First-principles data

PBEsol + defect scattering theory gives Cl on Al's site in Mo3Al (Pm-3n) (remark: not checked against measurements) a Δρ_0/c in the dilute limit of 24.6 μΩ cm per at.%.

r2SCAN gives molecular N2 at an interstitial site in a-InGaZnO4 (next to a void, where at charge 0 it settles as molecular N2, both N atoms lacking metal bonds, Fermi level at the bottom of the conduction band, N2 gas as the reference state) (remark: a learned potential made the glass; not checked against measurements; without dispersion; one site in one model) a formation energy in charge state 0 of 1.02 eV.

rev-vdW-DF2//r2SCAN+rVV10 gives the reaction H* + H* → H2(g) (recombinative desorption) at the two atoms of one dimer (Si-H and Si-H) on H-covered Si(001)-2×1, with one C atom in the nearest like top site that isn't bonded to the site (2.36 nm² cell) (remark: r2SCAN+rVV10 missed its lab check on barriers) an activation barrier of 2.49 eV and an E_b,rev referenced to the adsorbed products of 0.60 eV.

LC-ωPBE-D3(BJ)/SMD//B3LYP-D4 gives Si–H oxidation in Si(SiH3)3–H (Si model cluster) by HO2⁻(aq) (1 M etchant, +3 explicit H2O, multi-step oxidation) (remark: this method missed its lab check) a free energy of activation ΔG_act (25 °C, max. rise from reactants or any prior minimum) of 115.6 kJ mol⁻¹ and a log10(k_Eyring/s⁻¹) per bond at 25 °C with 1 mol/L etchant of -7.5.